When Li₄CoTeO₆ (No. 5) is calculated with r²SCAN, the largest spin moment on one atom is 2.660 μB.

We ran PBE on Ba2GaSbO6 (P4/mmm) and found that its shear modulus (Hill average) is 84.82 GPa, its Young's modulus (Hill average) is 207.5 GPa, its elastic constant C11 is 248.8 GPa, its elastic constant C12 is 82.18 GPa, its elastic constant C13 is 77.84 GPa and its elastic constant C33 is 170.1 GPa.

When Ti2AgCu3 (P3m1) is calculated with r²SCAN, the formation energy is 0.15 eV/atom.

When NaCoF4 (Cmmm) (-0.5% biaxial strain in the (001) plane) is calculated with PBEsol, the largest spin moment on one atom is 3.090 μB, the energy relative to the unstrained cell is 0.422 meV/atom and the mean in-plane stress, positive in tension is -0.472 GPa.

We ran PBEsol on Fe₃Co₃Zn₂C₂ (No. 99) (+1% biaxial strain in the (001) plane) and found that its density of states within about 0.2 eV of the Fermi level is 0.758 states/eV per atom, its spin polarisation near the Fermi level is -69.61 %, its largest spin moment on one atom is 1.466 μB, its energy relative to the unstrained cell is 3.436 meV/atom and its mean in-plane stress, positive in tension is 5.134 GPa.

When Fe₂CoPdNi₄ (No. 47) is calculated with SCAN, the magnetic moment is 1.40 μB/atom.

When a sheet of HfSTe (+0.5% biaxial strain in its plane) is calculated with PBE, the mean distance to the nearest neighbour is 2.669 Å, the height between the outermost atoms is 3.178 Å, the shortest distance from Hf to its first shell of neighbours is 2.550 Å and the longest distance from Hf to its first shell of neighbours is 2.550 Å.

We ran HSE06 on a 2D slab of GeSe (remark: doubtful) and found that its electron affinity is 3.57 eV.

When VTa₂NbSe₈ (No. 47) is calculated with LDA, the magnetic moment is 0.06 μB/atom.

We ran PBE on CuSbSe₂ (No. 160) (at 2 GPa) and found that its change in volume is -4.982 %.

We ran SevenNet-0 (machine-learned potential) on NaVO₂ (No. 12) and found that its volume is 11.1 Å³/atom.

We ran MACE-MPA-0 (machine-learned potential) on Ba2ScTaO6 (Pmm2) (-2% biaxial strain in the (010) plane) and found that its volume is 14.2 Å³/atom.

When La₂NiIn₅Ga₅ (No. 119) (+0.8% biaxial strain in the (001) plane) is calculated with WC, the density of states within about 0.4 eV of the Fermi level is 0.378 states/eV per atom.

We ran PBEsol on Fe₂PtPd (No. 139) and found that its Drude plasma energy (along c) is 5.916 eV, its resistivity times mean free path, ρλ (mean over directions) is 8.237 10⁻¹⁶ Ω m², its resistivity times mean free path, ρλ (in the basal plane) is 7.518 10⁻¹⁶ Ω m² and its resistivity times mean free path, ρλ (along c) is 10.18 10⁻¹⁶ Ω m².

We ran MACE-MPA-0 (machine-learned potential) on CoZrN₂Cl (No. 22) (remark: doubtful: it relaxed to a cell whose proportions differ from the given one's by over 8%) and found that its volume is 14.8 Å³/atom.

We ran LDA on B2 NiMn (Pm-3m) (+2% biaxial strain in the (001) plane) (remark: doubtful) and found that its energy relative to the unstrained cell is 3.812 meV/atom.